Calculations on La2Fe2Co12Zn3 (R3m) with r2SCAN yield a net moment of 1.29 μB per atom.

With r2SCAN+rVV10, we obtain for K3I6Br (C2/m) a net moment of 0.00 μB per atom.